Calculated properties

1. orthorhombic As3In5S3 [Pmm2, #25]: r2SCAN+rVV10 lowest phonon frequency ω_min across Γ (acoustic modes excluded) and the cell-doubling q-points in vdW-inclusive r2SCAN 9 cm-1